First-principles data

Formula	Space group	experiment	Functional	Calculated bandgap [eV]
BaAg2GeTe4	I222, No. 23	-	DFT-HSE06	0.11
Bi2S3	Pnma	band gap 1.3 eV (direct)	DD-RSH-CAM with spin-orbit coupling	1.37
In2SiO5	Pnnm	-	G0W0 with spin-orbit coupling	4.75
Cu2CdSiTeSe3	Cm, No. 8	-	DFT-HSE06	1.40